DFT-r2SCAN run on La2Cu6P5 in I4/mmm, tetragonal, (107)-oriented surface finished: work function = 4.31 eV
DFT-HSE06 run on ZnInSbSe in R3m finished: calculated least direct gap = 0.20 eV, calculated band gap with spin-orbit coupling = 0.00 eV